hybrid DFT (HSE06) gives rhombohedral AgBa2NaBr6 (space group No. 146) a theoretical Eg (direct) of 4.375 eV.

HSE06+D3 gives hexagonal ZrSSe (space group No. 186) a theoretical Eg (direct) of 2.048 eV and a ΔE relative to P3m1 of 2.46 meV per atom.

GW (G0W0@r2SCAN) gives rhombohedral NbCu3S3Se (space group No. 160) a theoretical Eg (direct) of 2.892 eV.

HISS+SOC gives hexagonal NiBaO3 (space group No. 186) a theoretical Eg (direct) of 3.691 eV.